Simulation summary

At the rev-vdW-DF2 level, CCHCHCHCHCO adsorbed on Rh(111) (remark: this method missed its lab check) shows a reaction energy to form it from the gases CH4, H2O and H2 of 5.58 eV.
At the HISS level, molecular O2 at an interstitial site in a-Ga2O3 (at a site beside a void where it rests at charge 0 as a triplet O2 molecule, with O bonded to no metal, and O bonded to no metal, Fermi level at the conduction band minimum, against O2 gas) (remark: a learned potential made the glass; not checked against measurements, and a related check on crystals missed; without dispersion; one site in one model) shows an E_f (q = 0) of 0.54 eV, an E_f (q = -1) of -0.82 eV and an E_f (q = -2) of -2.19 eV.
At the optB88-vdW//rev-vdW-DF2 level, the Mo(CO)2(NO) adsorbate on Mo(111) (remark: the same calculation in rev-vdW-DF2 missed its lab check) shows a formation energy referenced to solid Mo and gas-phase CH4, H2O, NH3 and H2 of 2.30 eV.
According to RPBE//rev-vdW-DF2, Ni(CO) adsorbed on Ni-terminated δ-Ni2Si(100) (axes b < a < c) (remark: the same calculation in rev-vdW-DF2 missed its lab check) has a formation energy referenced to solid Ni and gas-phase CH4, H2O and H2 of 1.11 eV.
According to DD-PBE0, an O vacancy with two H inside, in amorphous InZnO (cation ratio In:Zn = 1:3) (mean over sites, Fermi level at the conduction band minimum, against ½O2 and ½H2) (remark: a learned potential made the glass; not checked against measurements) has an E_f (q = +2) of 2.74 eV and an E_f (q = 0) of 3.72 eV.
According to r2SCAN+rVV10//rev-vdW-DF2, CHNH/C54-TiSi2(131) (Si/Ti-terminated, axis convention a < b < c) (remark: the same calculation in rev-vdW-DF2 missed its lab check) has a reaction energy to form it from the gases CH4, NH3 and H2 of 0.67 eV.
According to rev-vdW-DF2, adsorbed Al atom on Ru(10-11) (remark: this method missed its lab check) has a formation energy relative to Al(s) of -1.50 eV.
At the HSE06 hybrid DFT level, N on O's site in amorphous In-Ga-Zn oxide (In:Ga:Zn = 1:2:1) (at an O site originally bonded to Ga at 1.84 Å, Ga at 1.87 Å, Zn at 2.33 Å, Fermi level at the conduction band minimum, against ½N2 and ½O2) (remark: a learned potential made the glass; not checked against measurements, and a related check on crystals missed; one site in one model) shows an E_f (q = +1) of 5.57 eV and an E_f (q = -1) of 3.77 eV.
At the rev-vdW-DF2 level, MoCl2/β-Mo2N(001) (mixed Mo/N termination) (remark: this method missed its lab check) shows a formation energy w.r.t. Mo(s) + HCl(g) + H2(g) of -2.62 eV.
At the r2SCAN+rVV10//rev-vdW-DF2 level, SiBrCl(ads) on Si-terminated MoSi2(112), tetragonal phase (remark: the same calculation in rev-vdW-DF2 missed its lab check) shows an E_form using HCl, SiH4, HBr and H2 gases as references of -2.46 eV.
At the HSE06 hybrid DFT level, interstitial O2 in low-density a-InGaZnO4 (4.75 g/cm³) (at a site beside a void where it rests at charge 0 as a triplet O2 molecule, with O bonded to no metal, and O bonded to no metal, Fermi level at the conduction band minimum, against O2 gas) (remark: a learned potential made the glass; not checked against measurements, and a related check on crystals missed; without dispersion; one site in one model) shows an E_f (q = 0) of -0.02 eV, an E_f (q = -1) of -0.90 eV and an E_f (q = -2) of -1.07 eV.
According to r2SCAN meta-GGA, self-trapped holes (a peroxide at charge +2) in amorphous In-Ga-Zn oxide (In:Ga:Zn = 1:3:2) (on atoms within a few Å of an O site at the top of the valence band, originally bonded to Zn at 1.93 Å, Zn at 2.07 Å, In at 2.09 Å, Zn at 2.14 Å, Fermi level at the conduction band minimum, against the perfect film) (remark: a learned potential made the glass; not checked against measurements, and a related check on crystals missed; one site in one model; the holes would rather be in the valence band) has an E_f (q = +2) of 3.92 eV.
At the r2SCAN+rVV10//rev-vdW-DF2 level, PF on Ni/Si-terminated NiSi(111) (remark: the same calculation in rev-vdW-DF2 missed its lab check) shows a reaction energy to form it from the gases HF, PH3 and H2 of -1.37 eV.
At the r2SCAN meta-GGA level, N on O's site in amorphous Ga-Zn oxide (Ga:Zn = 1:5) (at an O site originally bonded to Ga at 1.80 Å, Zn at 1.89 Å, Zn at 1.98 Å, Fermi level at the conduction band minimum, against ½N2 and ½O2) (remark: a learned potential made the glass; not checked against measurements, and a related check on crystals missed; a single hole may be bound too weakly; one site in one model) shows an E_f (q = 0) of 4.36 eV.
According to DD-PBE0, the F dopant at the O site of amorphous Ga-Zn-O with cation ratio Ga:Zn = 5:1 (at an O site originally bonded to Ga at 1.80 Å, Ga at 1.83 Å, Zn at 2.03 Å, Fermi level at the conduction band minimum, against ½F2 and ½O2) (remark: a learned potential made the glass; not checked against measurements; one site in one model; the ion has left its site, so it's more like an interstitial near a neutral vacancy) has an E_f (q = -1) of -0.57 eV.
At the optB88-vdW//rev-vdW-DF2 level, the CHCHCCCH2CHC adsorbate on Ir(111) (remark: the same calculation in rev-vdW-DF2 missed its lab check) shows a formation energy (reference species: CH4(g), H2(g)) of 6.43 eV.